Computed values

compound; case; method; remark; result
bare Ru(0001); C atom (bonded to 3 H and N) of intact adsorbed MeNH2, coverage 0.99 per nm²; RPBE ΔSCF on r2SCAN+rVV10 geometries; not checked against measurements; core-level C 1s binding-energy shift (relative to C bonded to 3 H and N in gaseous MeNH2, after adding the adsorbate-free surface's work function) -1.03 eV
amorphous SiO2 with 4.1 OH per nm²; "C atom (in a molecule with no bond to the surface; bonded to 3 H and C) of intact adsorbed Si(nPr)Cl3, coverage 0.69 per nm²"; r2SCAN ΔSCF on r2SCAN+rVV10 geometries; "not checked against measurements; one small patch, and a learned potential made the glass; the surface is metastable, as it has a lower form"; "core-level C 1s binding-energy shift (relative to C bonded to 3 H and C in gaseous Si(nPr)Cl3) -1.30 eV; initial-state part of the C 1s shift (relative to C bonded to 3 H and C in gaseous Si(nPr)Cl3) -0.31 eV; final-state (screening) part of the C 1s shift (relative to C bonded to 3 H and C in gaseous Si(nPr)Cl3) -0.99 eV"
nitrided SiO₂/4H-SiC (polar faces); "C atom (bonded to 4 Si at 1.87 to 1.93 Å; 1.9 Å from the defect's centre; 1.3 Å into the 4H-SiC from the interface at the Si face (0001) of 4H-SiC) at a Si dangling bond (backed by three C) (charge 0; spin moment 1 μB; 0.7 Å into the 4H-SiC from the interface at the Si face (0001) of 4H-SiC) in a stack"; r2SCAN ΔSCF on HSE06 geometries; "atoms' shifts narrowly missed their lab check; one small model of the interface; the mean of any spin-split line"; C 1s core-level shift relative to the same atom in the defect-free structure 0.03 eV
bare W(110); "C atom (bonded to 2 H and 2 C; one of 2 alike) of intact adsorbed BuOH, coverage 0.88 per nm²"; RPBE ΔSCF on r2SCAN+rVV10 geometries; not checked against measurements; core-level C 1s binding-energy shift (relative to C bonded to 2 H and 2 C in gaseous BuOH, 1.52 and 1.52 Å from its heavy neighbours, after adding the adsorbate-free surface's work function) -0.60 eV
bare Mo(110); C atom (bonded to H, O and C, and to 2 Mo of the surface) of intact adsorbed butanal, coverage 0.89 per nm²; PBEsol ΔSCF on r2SCAN+rVV10 geometries; not checked against measurements; core-level C 1s binding-energy shift (relative to C bonded to H, O and C in gaseous butanal, after adding the adsorbate-free surface's work function) -3.21 eV
bare monoclinic ZrO2(-111); C atom (bonded to 2 H, C and S) of intact adsorbed EtSH, coverage 0.75 per nm²; HSE06 ΔSCF on r2SCAN+rVV10 geometries; not checked against measurements; core-level C 1s binding-energy shift (relative to C bonded to 2 H, C and S in gaseous EtSH) -0.62 eV
OH-terminated amorphous InGaZnO₄ (6.9 OH nm⁻²); "C atom (in C5H8InO3; bonded to 3 H and C; one of 2 alike) of the adsorbed product of the step O-In(acac)2* + H2O → O-In(OH)(acac)* + Hacac (earlier: In(acac)3 binds at O-H and loses acac as Hacac), 0.86 nm⁻² coverage"; HSE06 ΔSCF on r2SCAN+rVV10 geometries; "not checked against measurements; one small patch, and a learned potential made the glass; the surface is metastable, as it has a lower form; the product may have lower forms"; core-level C 1s binding-energy shift (relative to C bonded to 3 H and C in gaseous In(acac)3) -0.67 eV
hydroxylated m-HfO₂(1̄11) with terminal and bridging OH coverages of 2.3 and 2.3 nm⁻²; C atom (bonded to 2 H, C and Ga, and to Hf of the surface) of intact adsorbed GaEt3, 0.76 nm⁻² coverage; PBEsol ΔSCF on r2SCAN+rVV10 geometries; not checked against measurements; core-level C 1s binding-energy shift (relative to C bonded to 2 H, C and Ga in gaseous GaEt3) -1.24 eV
bare Si(100), with buckled dimers (p(2×2)); "C atom (in C4H10AlO; bonded to 3 H and Al) of reacted AlMe2(OiPr) (split into C4H10AlO (on Si) and CH3 (on Si)), coverage 0.85 per nm²"; PBEsol ΔSCF on r2SCAN+rVV10 geometries; "not checked against measurements; other products may be lower"; chemical shift of the carbon 1s binding energy relative to carbon bound to 3 H and Al in dimethylaluminium isopropoxide vapour -0.63 eV
β-Si₃N₄(0001) (6.0 NH₂/nm², 6.0 NH/nm²); "C atom (in CH5InN; bonded to 3 H and In) of the adsorbed product of the step N-InMe2* + NH3 → N-InMe(NH2)* + CH4 (earlier: InMe3 binds at N-H and loses Me as CH4), 0.67 nm⁻² coverage"; PBEsol ΔSCF on r2SCAN+rVV10 geometries; "not checked against measurements; the product may have lower forms"; chemical shift ΔEb of the C 1s core level relative to C with 3 H and one In as bonded neighbours in an isolated In(CH3)3 molecule -1.64 eV
hydroxylated α-Al₂O₃(0001) surface with 15.3 bridging OH groups per nm²; C atom (bonded to 3 H and Al) of intact adsorbed AlMeCl2, 0.73 nm⁻² coverage; HSE06 ΔSCF on r2SCAN+rVV10 geometries; not checked against measurements; core-level C 1s binding-energy shift (relative to C bonded to 3 H and Al in gaseous AlMeCl2) -2.63 eV
bare Ir(111) surface; C atom (bonded to H, 2 C and Ru, and to Ir of the surface) of intact adsorbed Ru(EtCp)2, 0.98 nm⁻² coverage; PBEsol ΔSCF on r2SCAN+rVV10 geometries; "not checked against measurements; partly dissociated, with a bond stretched by over 18%; at best metastable, as a reacted form is lower"; EB(C 1s) + Φ(adsorbate-free surface) − EB(C 1s of C bonded to H, 2 C and Ru in gaseous Ru(EtCp)2, heavy neighbors at 1.43, 1.43 and 2.18 Å) 0.79 eV
diamond (C); As-H pair (As_C–Hᵢ), charge 0, atom: C with 3 C at 1.49 to 1.55 Å and 1 As at 1.79 Å, 1.8 Å from the defect; HSE06 ΔSCF on r2SCAN geometries; such values missed their lab check; C 1s core-level binding energy shift from the defect-free crystal -1.09 eV
distorted cubic TaN(100) without adsorbates; "C atom (bonded to 3 H and C; one of 2 alike) of intact adsorbed iPrOH, 0.65 nm⁻² coverage"; PBEsol ΔSCF on r2SCAN+rVV10 geometries; "not checked against measurements; the thin slab distorts; the surface is metastable, as it has a lower form; the slab is probably too thin, so it may be 0.4 eV off; the hole is probably overscreened in this small cell"; core-level C 1s binding-energy shift (relative to C bonded to 3 H and C in gaseous iPrOH, after adding the adsorbate-free surface's work function) -1.17 eV
hydroxylated bixbyite In2O3(111), with 3.4 bridging OH per nm²; "C atom (in C3H9Si; bonded to 3 H and Si; one of 3 alike) of the adsorbed product of the step O-H* + SiMe3(NMe2) → O-SiMe3* + HNMe2, coverage 0.56 per nm²"; r2SCAN ΔSCF on r2SCAN+rVV10 geometries; "not checked against measurements; the product may have lower forms"; "C 1s BE shift referenced to C attached to 3 H and one Si in TMSDMA vapor -1.20 eV; initial-state component of the C 1s chemical shift with respect to C with one Si and 3 H neighbours in N,N-dimethyltrimethylsilylamine vapour -0.05 eV; C 1s XPS shift, final-state part (ref. C bonded to 3 H and 1 Si in SiMe3(NMe2) gas) -1.15 eV"
pristine InP (110) facet; C atom (bonded to 3 H and C) of intact adsorbed EtSH, 0.68 nm⁻² coverage; PBEsol ΔSCF on r2SCAN+rVV10 geometries; not checked against measurements; C 1s core-level shift (CLS) with respect to carbon bonded to 3 H and one C in the free ethanethiol molecule -0.69 eV